Simulation summary

formula & space group & system & functional & remark & result & measured \\
\hline
RuSnU & P31m & neutral Sn_Ru center (next to 6 Sn and 3 U), 27-atom cell, chemical potentials of the pure elements & PET-OMat-S (machine-learned potential) & - & defect formation energy 2.18 eV & - \\
YbP & Fm-3m & - & mBEEF & - & density of states within about 0.4 eV of the Fermi level 0.059 states/eV per atom & - \\
ordered Mg0.5Zn0.5S0.5Se0.5 & P6_3mc & - & r2SCAN & - & volume 22.7 Å³ per atom & - \\
In2MnSe6Zr2 & C2/m & - & r2SCAN & - & lattice constant a 6.684 Å; lattice constant b 11.59 Å; lattice constant c 7.970 Å; density 5.266 g/cm³; mean distance to the nearest neighbour 2.787 Å; β of the conventional cell 106.1 ° & - \\
Mo8Nb & I4/mmm & (1 1 0) surface, film thickness 6.7 Å & HSE06 & doubtful: it includes the strain energy of another functional's geometry & surface energy 3.40 J/m² & - \\
F8Ni2Pt & C2/m & (0 0 1) surface, film thickness 12.5 Å & GAM & not the ground state & largest spin moment on one atom 1.659 μB & - \\
Y3Ru2In & P4/mmm & Pb substituting for In, 1 in 4 & OFR2 & doubtful: it includes the strain energy of another functional's geometry & substitution energy 0.07 eV & - \\
Nb6Ti2Zr & C2/m & (0 1 0) surface, film thickness 4.6 Å & HSE06 & doubtful & density of states within about 0.2 eV of the Fermi level 0.948 states/eV per atom & - \\
KS2Tb & R-3m & (11-20) surface, film thickness 4.0 Å & PBEsol & - & net moment 1.50 μB per atom & - \\
Ba4F14Zn3 & P-62m & - & HSE06+BSE & - & binding energy of the lowest direct exciton 1.689 eV; energy of the lowest bright exciton 6.216 eV; refractive index at 589 nm with excitons 1.591 & - \\
Ir4Ru5 & I4/mmm & (1 0 0) surface, film thickness 16.1 Å & r2SCAN+SOC & doubtful: it includes the strain energy of another functional's geometry & surface energy 3.22 J/m² & - \\
Co5Fe & P-3m1 & (10-10) surface, film thickness 10.2 Å & PBEsol & - & calculated band gap 0.00 eV & - \\
AsHSr & P2_1/m & (1 1 0) surface, film thickness 6.3 Å & r2SCAN & - & ionization potential 3.86 eV & - \\
lanthanum scandate & P2_1/m & - & HSE06 & - & lattice constant a 6.137 Å; lattice constant b 3.995 Å; lattice constant c 6.774 Å; density 4.845 g/cm³; mean distance to the nearest neighbour 2.085 Å; β of the conventional cell 106.9 ° & LaScO3 (perovskite, Pnma): density 5.786 g/cm³ (from unit-cell volume) \\
Hf4NbZn5 & P4/mmm & - & PBEsol & without LO-TO splitting & top optical phonon 216 cm⁻¹ & - \\
Al3Co2Zn & P4/mmm & (1 0 1) surface, film thickness 10.9 Å & HSEsol & doubtful: it includes the strain energy of another functional's geometry & surface energy 2.00 J/m² & - \\
Rh2AgSi & P4/mmm & (110) surface, 8.1 Å film & SCAN+rVV10 & - & work function 4.94 eV & - \\
Sc6Se5Si & C2/m & (0 1 0) surface, film thickness 17.2 Å & PBEsol & - & work function 3.10 eV & - \\
CoGa2Zr & Cmcm & (0 1 0) surface, film thickness 9.4 Å & GAM & - & density of states within about 0.2 eV of the Fermi level 0.777 states/eV per atom & - \\
chalcopyrite AIS & I-42d & Co_In center, 1 out of 8 & PBEsol & doubtful: two programs disagree under PBEsol & net spin moment of the cell 2 μB & - \\
B2 AlOs & - & (1 1 0) surface, film thickness 12.7 Å & LDA & - & surface energy 2.86 J/m² & - \\
ordered MgSe0.8Te0.2 & I-4m2 & (1 0 0) surface, film thickness 8.6 Å & HSE06 & - & mean distance to the nearest neighbour 2.546 Å; distance between the film's outermost nuclei 6.920 Å; shortest distance between two atoms 2.505 Å & - \\
calcium-intercalated graphite (C6Ca) & - & (10-10) surface, film thickness 5.0 Å & HSE06 & doubtful & density of states within about 0.2 eV of the Fermi level 0.219 states/eV per atom & - \\
CdPb2Te3 & P-3m1 & (10-10) surface, film thickness 11.6 Å & optB88-vdW & doubtful: it includes the strain energy of another functional's geometry & surface energy 0.48 J/m² & - \\
MgZn2O3 & Fmmm & - & LDA & - & volume 9.2 Å³ per atom & - \\
Al7AsP6 & Imm2 & Mg_Al center (site 1 of 4), 1 out of 14 & r2SCAN & - & substitution energy 1.36 eV & - \\
CsCl-type ruthenium monosilicide & Pm-3m & Sb_Si center, 1 out of 16 & LDA & doubtful: the average over energy may be far from the value at the Fermi level itself, and can even change the other way & density of states within about 0.4 eV of the Fermi level 0.242 states/eV per atom & - \\
zirconium & Fm-3m & Ti_Zr center, 1 out of 27 & HSE03 & - & density of states within about 0.4 eV of the Fermi level 1.283 states/eV per atom & - \\
ordered Hf0.4Zr0.6C & C2/m & (1 0 0) surface, film thickness 4.7 Å & HSE06 & - & calculated band gap 0.00 eV & - \\
C3Cu2S3 & P-1 & Bi_Cu center (site 1 of 3), Bi doping level: 12.5% & PBEsol & - & density of states within about 0.4 eV of the Fermi level 0.162 states/eV per atom & - \\
chalcopyrite CuBSe2 & I-42d & Cl substituting for Se, 1 in 16 & HSE06 & - & calculated gap between filled and empty levels 0.000 eV & - \\
Au5Ba2Ga & I4mm & - & optB88-vdW & - & density of states within about 0.2 eV of the Fermi level 0.380 states/eV per atom & - \\